Sr2ZnH6 (space group I4/mmm)
functional: PBEsol
CBM effective mass: 0.41 m_e

BiIn2O6Y (space group P-3m1), +1.5% isotropic strain within the (0001) plane
functional: PBEsol
lattice strain Δd/d_0 of the (0001) planes: -1.777 %

MgS6Sb2Ti (space group R3)
functional: PET-OMat-S (machine-learned potential)
modulus of rigidity (Hill average): 15.58 GPa
isotropic Young's modulus in the Voigt–Reuss–Hill (VRH) scheme: 41.23 GPa
elastic tensor component C11: 68.63 GPa
elastic tensor component C12: 36.96 GPa
elastic tensor component C13: 20.74 GPa
elastic tensor component C33: 59.69 GPa

HfTiN2 (space group P4/nmm)
functional: LDA
remark: doubtful: it includes the strain energy of another functional's geometry
E_f: -2.40 eV atom⁻¹

Ni2AlFe (space group P4/mmm)
functional: PBE
net spin moment: 0.84 μB per atom

CdPdY (space group P-62m)
functional: LDA
electronic density of states near the Fermi level (within about 0.2 eV): 0.734 states/eV per atom

As5In6Sb (space group Pm)
functional: PET-MAD-S 1.6 (machine-learned potential)
mean atomic volume: 29.4 Å³/atom

MnO2Zn (space group P3m1), -1.5% isotropic strain within the (0001) plane
functional: PBEsol
a: 3.240 angstrom
c-axis lattice parameter: 5.418 angstrom
mass density: 5.134 g cm⁻³
average nearest-neighbor distance: 1.982 angstrom
minimum first-shell distance around Mn: 2.012 angstrom
distance from Mn to its farthest first-shell neighbor: 2.025 angstrom

NaScF4 (space group P-6), +2% biaxial strain in the (11-20) plane, other dimensions held
functional: PBEsol
strain energy: 5.404 meV atom⁻¹
average in-plane normal stress (+ tensile, − compressive): 4.006 GPa

Fe3NiP4 (space group Pm), uniaxial [100] strain of +3%, laterally clamped
functional: revTPSS
electronic density of states near the Fermi level (within about 0.2 eV): 0.401 states/eV per atom
strain energy: 13.03 meV atom⁻¹
uniaxial normal stress (compression negative): 12.09 GPa

PdNi2 (space group P-3m1)
functional: PBEsol
remark: doubtful: the run may have ended in a false, metastable or unconverged electronic or spin state
net spin moment: 0.00 μB per atom

tetradymite-type Sb2SeTe2 (space group R-3m), +0.75% uniaxial strain along [11-20]
functional: SevenNet-0+D3(BJ) (machine-learned potential)
strain energy: 0.183 meV atom⁻¹
uniaxial normal stress (compression negative): 0.258 GPa

ordered Mg0.5Zn0.5Cl2 (space group P-4m2), -2% strain applied along the [110] axis
functional: r2SCAN+D3(BJ)
mean atomic volume: 24.5 Å³/atom

Mo2Se8SnTi (space group C2/m)
functional: optB86b-vdW
electronic density of states near the Fermi level (within about 0.4 eV): 0.497 states/eV per atom

CuNiTi (space group I4mm)
functional: r2SCAN
electronic density of states near the Fermi level (within about 0.2 eV): 0.404 states/eV per atom
average Fermi velocity: 3.999 10⁵ m/s

Al2As3In4Sb3 (space group C2), same cell size and shape as In4Ga2As3Sb3
functional: r2SCAN
calculated E_gap: 0.59 eV

ordered Sc0.5In0.5N (space group R-3m), +1% isotropic strain within the (10-10) plane
functional: PBE
mean atomic volume: 12.6 Å³/atom

BiIr2NbS8 (space group Pmn21), -1% isotropic strain within the (001) plane
functional: PET-MAD-S 1.6+D3(BJ) (machine-learned potential)
mean atomic volume: 20.3 Å³/atom

chalcopyrite AgGaS2, +2% isotropic strain within the (001) plane
functional: LDA
lattice strain Δd/d_0 of the (001) planes: -3.021 %

Se2Zr (space group P-3m1), same cell size and shape as PtSe2
functional: r2SCAN+rVV10
remark: doubtful: it relaxed to a cell whose proportions differ from the given one's by over 8%
lowest q = 0 optical phonon frequency ν_opt (minus sign if imaginary): 164.9 cm^-1

Co2PdPt (space group Cmmm), +2% strain applied along the [001] axis
functional: PET-OMat-S (machine-learned potential)
uniaxial normal stress (compression negative): 4.745 GPa

O5TiW (space group I4mm)
functional: PBEsol
calculated E_gap: 0.69 eV

orthorhombic NiSi (space group Pnma), -3% isotropic strain within the (010) plane
functional: r2SCAN
remark: doubtful: the k-mesh, or the interpolation on it, may be too coarse
electronic density of states near the Fermi level (within about 0.2 eV): 0.219 states/eV per atom

NaSbTe2 (space group R-3m), +2.4% strain applied along the [0001] axis
functional: PBE+D3(BJ)
mean atomic volume: 31.2 Å³/atom